DFT results

compound; theory; orientation-averaged linear expansion coefficient α(300 K) [×10⁻⁶ K⁻¹]; mean CLTE, 300 K to 1000 K [×10⁻⁶ K⁻¹]; α_L (full QHA, 300 K) [×10⁻⁶ K⁻¹]; mode-averaged Grüneisen parameter ⟨γ⟩ at room temperature; thermal pressure coefficient at room temperature [MPa/K]; ZPE-induced relative change in equilibrium volume [% of volume]
chalcopyrite ZnGeN2; r2SCAN meta-GGA; 4.4; 6.0; 4.5; 0.94; 2.4; 0.71